Simulation summary

Crystal & Case & Method & Remark & Lasting energy change (of the relaxed slab and whatever left it, at rest, over the untouched slab and the free projectile) [eV] \\
\hline
clean Si(100)-p(2×2) (buckled dimers) + 13.5 F/nm² & one impact of a neutral 25 eV Ar atom, incident along the normal, on a line that passes 0.72 Å from F 1.0 Å above the top and 1.81 Å from Si 0.2 Å below the top, slab at 0 K & r2SCAN+rVV10 on r2SCAN geometries & not checked against measurements; one trajectory, not a mean & 2.85 \\
rearranged form of amorphous SiO2 with F & one impact of a neutral 25 eV Ar atom, incident along the normal, on a line that passes 0.56 Å from F 1.4 Å below the top and 0.92 Å from Si 2.3 Å below the top, slab at 0 K & PBEsol on r2SCAN geometries & not checked against measurements; one trajectory, not a mean; a learned potential made the glass & 3.30 \\
pristine tungsten (100) surface & one impact of a neutral 15 eV He atom, incident along the normal, on a line that passes 1.46 Å from W at the top and 1.59 Å from W at the top, slab at 0 K & PBEsol on r2SCAN geometries & not checked against measurements; one trajectory, not a mean; too near zero to tell its sign & -0.01 \\
clean monoclinic HfO2(-111) surface & one impact of a neutral 50 eV Ar atom, incident along the normal, aimed at a point 0.1 Å from the highest atom, which is O, on a line that passes 0.10 Å from O at the top and 1.82 Å from Hf 0.9 Å below the top, slab at 0 K & PBEsol on r2SCAN geometries & not checked against measurements; one trajectory, not a mean & 1.24 \\
clean Si0.5Ge0.5(100) with the p(2×2) buckled-dimer reconstruction & one impact of a neutral 25 eV Ar atom, incident along the normal, aimed at a point 0.1 Å from the middle of the widest gap between the top atoms, on a line that passes 0.51 Å from Ge 2.9 Å below the top and 1.52 Å from Ge 4.3 Å below the top, slab at 0 K & r2SCAN+rVV10 on r2SCAN geometries & not checked against measurements; one trajectory, not a mean; too near zero to tell its sign & 0.00 \\
pristine copper (111) surface & one impact of a neutral 75 eV Ar atom, incidence: normal, aim offset: 0.1 Å from the highest Cu, impact parameters: 0.10 Å (Cu, top) and 1.36 Å (Cu, 2.1 Å below top), slab: 0 K & RPBE on r2SCAN geometries & not checked against measurements; the pseudopotentials make the closest collision's repulsion too high; a longer run might end differently; one trajectory, not a mean & 1.10 \\